One impact of a neutral 6.8 eV Xe atom on Pt(111) without adsorbates (incident at 30° from the normal, on a line that passes 0.61 Å from Pt at the top and 0.42 Å from Pt 2.3 Å below the top, slab at 0 K, depths below the host's highest atom, negative above it) was studied in r2SCAN molecular dynamics (remark: one trajectory, not a mean), where its projectile depth in the 118.7 fs snapshot equals -1.60 Å, its projectile depth in the 160.2 fs snapshot equals -1.98 Å, its projectile depth in the 196.2 fs snapshot equals -2.53 Å, its projectile depth in the 232.2 fs snapshot equals -3.11 Å, its projectile depth in the 268.2 fs snapshot equals -3.69 Å and its projectile depth in the 304.2 fs snapshot equals -4.25 Å.
One impact of a neutral 8 eV He atom on W(100) without adsorbates (0° off-normal, 0 K slab, initial line of flight 1.08 Å from W in the top layer and 1.44 Å from W at z = 1.5 Å, depth z positive into the slab from the outermost host atom) was studied in r2SCAN molecular dynamics (remark: one trajectory, not a mean), where its projectile depth in the 0.7 fs snapshot equals -3.32 Å, its projectile depth in the 4 fs snapshot equals -2.67 Å, its projectile depth in the 7.3 fs snapshot equals -2.02 Å, its projectile depth in the 10.7 fs snapshot equals -1.37 Å, its projectile depth in the 14.7 fs snapshot equals -0.76 Å and its projectile depth in the 19.2 fs snapshot equals -0.44 Å.